Calculated properties

compound, symmetry, case, functional, theoretical lowest direct bandgap [eV]
SnTiSr₂O₆, I4/m, in the Sr₂HfSnO₆ lattice, DFT-PBEsol, 2.619
SnZnPAs, I2₁2₁2₁, -, DFT-PBE, 0.170